Simulation summary

Q: What does DFT-PBEsol give for neutral selenium on the carbon site (SeC) in Zr2CSe (R-3m) (28 atoms per supercell)?
A: The D(E) averaged from about 0.4 eV below to about 0.4 eV above EF is 0.418 states/eV per atom.

Q: What does DFT-PBEsol give for the (010) surface of InGaPAs (Cm) (6.1 Å film)?
A: The nearest-neighbor distance averaged over all atoms is 2.429 Å, the vertical distance between the film's topmost and bottommost nuclei is 4.749 Å and the closest atom–atom distance is 2.320 Å.

Q: What does SevenNet-0 (machine-learned potential) give for substitutional arsenic on the silicon site (AsSi) in LaRuSi (P4/nmm) (on 1 of 8 sublattice sites)?
A: The substitution energy is -0.38 eV.

Task: estimate the rev-vdW-DF2 result for a sheet of InOBr (Pmmn) (2 layers) (remark: doubtful).
Answer: hole effective mass (harmonic mean over directions) 1.338 m_0